Computed values

rVV10 run on LiCN4H2O [P-1] finished: polycrystalline shear modulus in the Voigt-Reuss-Hill approximation = 12.11 GPa, polycrystalline Young's modulus (Hill) = 32.50 GPa, Poisson's ratio (Hill) = 0.342
r²SCAN run on Ga4P2AsSb [Pm], Sn substituting for As, 1 in 4 (remark: doubtful) finished: substitutional energy = 1.55 eV
r²SCAN+D3(BJ) run on hexagonal Mg₃PtGa₃Ge₂(10-10) [P-62m], 5.8 Å film finished: vacuum work function = 4.19 eV
MS-B86bl run on CsRbC2O2 [Cmcm] finished: ΔHf = -0.76 eV/atom
HSE06 run on cubic TaW₂Mo(110) [F-43m], 11.2 Å film finished: density of states within about 0.2 eV of the Fermi energy = 0.493 states/eV per atom
r²SCAN+rVV10 run on trigonal CsMnBiCl₆(11-20) [P312], 10.2 Å film finished: largest atomic spin magnetic moment = 4.540 μ_B
MACE-MPA-0 (machine-learned potential) run on tetragonal V₂RhPd₂(101) [I4/mmm], 8.0 Å film finished: γ_surf = 2.10 J m⁻²
PBEsol run on tetragonal BaZn₂GeSi [I4mm] finished: density of states within about 0.4 eV of the Fermi energy = 0.193 states/eV per atom
HSE06 run on LaAuZn2Ge [I4mm], Ag substituting for Au, 1 in 5 finished: density of states within about 0.4 eV of the Fermi energy = 0.316 states/eV per atom
AM05 run on Ni5GeAs [P4/mmm] finished: density of states within about 0.4 eV of the Fermi energy = 0.546 states/eV per atom
LDA run on tetragonal Cu₃PS₄ [I-42m], As atom occupying a P lattice site (AsP), 1 in 4 (remark: doubtful: it includes the strain energy of another functional's geometry) finished: substitutional energy = 0.80 eV
r²SCAN+rVV10 run on cubic AgAuPdSn(110) [F-43m], 9.2 Å film finished: vacuum work function = 4.54 eV
MS-B86bl run on trigonal Hf₂TiSiC₄ [P3m1], Ta atom occupying a Ti lattice site (TaTi), 1 in 4 finished: computed largest Eg near the Fermi energy = 0.999 eV, computed ε(lowest unoccupied) − ε(highest occupied) = 0.000 eV
PBEsol run on tetragonal Ca₆ZrSe₈ [I4/mmm] finished: computed largest Eg near the Fermi energy = 1.535 eV, computed ε(lowest unoccupied) − ε(highest occupied) = 1.535 eV
r²SCAN run on trigonal Sc₃RhIn₃Sn₂ [P31m], neutral Sn vacancy (VSn), 27-atom cell finished: mean outward displacement of first-shell atoms from the defect site = -0.108 Å, maximum host-atom displacement Δr_max = 0.335 Å
PET-MAD-S 1.6 (machine-learned potential) run on rhombohedral BaPdAg₂In₄ [R-3m] (remark: without LO-TO splitting) finished: highest-frequency Γ mode without LO–TO splitting = 140 cm^-1
PET-MAD-S 1.6 (machine-learned potential) run on Sr2Pt4Si3 [C2], neutral Pt-on-Si antisite (5-fold site), 36-atom cell, from the pure elements finished: formation enthalpy = 1.08 eV
PBEsol run on chalcopyrite CuInS₂ [I-42d], Cr atom occupying an In lattice site (CrIn), 1 in 8 finished: M_tot per cell = 2.952 μ_B, largest atomic spin magnetic moment = 2.782 μ_B
AM05 run on tetragonal PtNiGe [P4/nmm], neutral Ni-on-Ge antisite defect (NiGe), 24-atom cell finished: density of states within about 0.4 eV of the Fermi energy = 0.562 states/eV per atom, spin polarization near the Fermi level = -24.21 %, M_tot per cell = 1.482 μ_B, largest atomic spin magnetic moment = 0.678 μ_B
vdW-DF2 run on WC-type NbN [P-6m2], Au substituting for Nb, 1 in 27 (remark: doubtful: the average over energy may be far from the value at the Fermi level itself, and can even change the other way) finished: density of states within about 0.4 eV of the Fermi energy = 0.147 states/eV per atom
PBEsol run on MnCo5Ga4 [P4/mmm] (remark: without LO-TO splitting) finished: highest-frequency Γ mode without LO–TO splitting = 295 cm^-1
HSE06 run on trigonal SrMnTeO₆(11-20) [P312], 7.6 Å film finished: computed band gap = 3.01 eV
HISS run on monoclinic LaY₅Ir₂O₁₄ [C2/m] finished: largest atomic spin magnetic moment = 1.182 μ_B
r²SCAN run on PdS [P63/mmc], (11-20) surface, 10.8 Å film finished: density of states within about 0.2 eV of the Fermi energy = 0.504 states/eV per atom
r²SCAN-L run on Nb6CP2 [C2/m], neutral Nb vacancy (3-fold site), 27-atom cell, from the pure elements (remark: doubtful: it includes the strain energy of another functional's geometry) finished: formation enthalpy = 2.88 eV
r²SCAN+SOC run on cubic ZrCu₂Ga(110) [Fm-3m], 6.5 Å film finished: vacuum work function = 4.39 eV
MACE-MPA-0 (machine-learned potential) run on monoclinic ZnGeP₂ [C2] finished: polycrystalline shear modulus in the Voigt-Reuss-Hill approximation = 31.98 GPa, polycrystalline Young's modulus (Hill) = 83.34 GPa, elastic tensor component C11 = 111.8 GPa, elastic tensor component C12 = 40.81 GPa, elastic tensor component C13 = 56.65 GPa, elastic tensor component C33 = 102.9 GPa
revTPSS run on TiO2 [P6222] (remark: doubtful) finished: orientationally averaged effective hole mass (harmonic average) = 1.716 m₀; vs observed: TiO2 (anatase, I41/amd): hole mass 0.8 m_e (298 K)
SOGGA run on monoclinic KNaTl₂O₂ [Cm] finished: electron effective mass m* = 0.40 m₀
r²SCAN run on rhombohedral GeCr₂VSe₆ [R3] finished: computed band gap = 0.00 eV
HSE06 run on monoclinic La₅YAs₆ [C2/m] (remark: doubtful: it includes the strain energy of another functional's geometry) finished: ΔHf = -1.80 eV/atom
MACE-MPA-0 (machine-learned potential) run on monoclinic Hf₂TiSe₆ [C2/m] (remark: doubtful: it includes the strain energy of another functional's geometry) finished: ΔHf = -1.26 eV/atom